DFT results

C2Mo2NbTa (space group P3m1) by PBEsol => density of states N(E) averaged over approximately EF ± 0.2 eV 0.354 states/eV per atom, Hill shear modulus 154.5 GPa, Young's modulus (Voigt–Reuss–Hill average) 388.9 GPa, elastic stiffness c11 503.2 GPa, elastic stiffness c12 131.2 GPa, elastic stiffness c13 163.6 GPa
FeMn5 (space group P-62m) by HISS => density of states N(E) averaged over approximately EF ± 0.2 eV 0.711 states/eV per atom
ordered Mg0.375Cd0.625S (space group R3m) by HSE06 => calculated direct gap Eg,dir 2.656 eV
Hg2Mg4SeTe5 (space group P3m1), +1.6% uniaxial strain along [11-20], other dimensions held by r²SCANh => calculated electronic band gap 0.72 eV
Cr3Pd2 (space group Fmmm) by HSE06 => calculated electronic band gap 0.00 eV
CdCsGaHgSe4 (space group C2) by PBEsol => calculated electronic band gap 1.08 eV
ottemannite tin sesquisulfide by r²SCAN+rVV10 => lowest zone-center optical phonon frequency (negative if imaginary) 33.04 cm-1
ordered Cd0.25Zn0.75S (space group R3m), at 3 gigapascals by Stillinger-Weber (force field) => lowest zone-center optical phonon frequency (negative if imaginary) 69.77 cm-1
CsNa2P (space group R3m) by MACE-MPA-0 (machine-learned potential) => volume 34.0 Å3/atom
sodium zinc antimonide (NaZnSb) (space group F-43m) by MACE-MPA-0 (machine-learned potential) => Hill shear modulus 6.13 GPa, Young's modulus (Voigt–Reuss–Hill average) 17.30 GPa, elastic stiffness c11 48.40 GPa, elastic stiffness c12 23.92 GPa, elastic stiffness c44 3.71 GPa, VRH Poisson's ratio 0.410
K3AgZn2Se4 (space group Cm) by r2SCAN => ΔEf -0.96 eV atom⁻¹
3R-copper indium oxide, uniaxially strained by +1% along [0001] by r²SCAN-L => calculated electronic band gap 0.48 eV
Ge2S2Sc2Te3 (space group R3m) by r²SCAN+rVV10 (remark: doubtful: two programs disagree under rVV10) => hole eff. mass (directional harmonic avg.) 1.432 m0
CsIn2RbSe4 (space group P-6m2) by PBEsol (remark: doubtful) => static εr 14.5
B3NP2 (space group Imm2), uniaxial strain ∥ [010]: +3%, transverse dimensions constant by GLLB-SC => calculated electronic band gap 1.02 eV
ordered Cs1.5Rb0.5S (space group P-4m2), at 1.5 gigapascals by HSE06 => calculated electronic band gap 2.91 eV